DFT results

CdNb2O6 [#12], -3.6% biaxial strain in the (001) plane
functional: PET-OMAD-S (machine-learned potential)
strain energy Es: 23.48 meV/atom
average in-plane stress (tensile positive): -7.720 GPa

montroydite (HgO) [Pnma], -1.5% uniaxial strain along [100]
functional: PBEsol+D3(BJ)
remark: doubtful: it relaxed to a cell whose proportions differ from the given one's by over 8%
hole effective mass (harmonic mean over directions): 0.642 m0
strain energy Es: 0.537 meV/atom
uniaxial stress σ (positive in tension): -0.893 GPa

Ni3Ga [#139], +1.5% uniaxial strain along [110]
functional: PET-MAD-S 1.6 (machine-learned potential)
volume per atom: 11 A^3/atom

NiTaMo4 [Cmmm]
functional: RPA@r2SCAN
heat of formation: 0.1 eV per atom

Cu5Li4 [#139]
functional: r²SCAN
density: 5.116 g/cm3
average distance from each atom to its closest neighbor: 2.499 Å
unit-cell parameter a: 7.833 Å
unit-cell edge length c: 3.655 Å
average nearest-neighbor distance at the 12-coordinate Cu site: 2.574 Å

ordered In0.2Al0.8As0.8Sb0.2 [#160], +1% biaxial strain in the (0001) plane
functional: PBEsol
conduction-band effective mass: 0.07 m0

ordered Au2Sn0.5Ge0.5Sb [#74], Imma order with 62% unlike pairs
functional: mBEEF
electronic DOS in a window of about ±0.4 eV centered on the Fermi energy: 0.415 states/eV per atom

GaGeBi2 [Fm-3m]
functional: AM05
theoretical energy band gap: 0.0 eV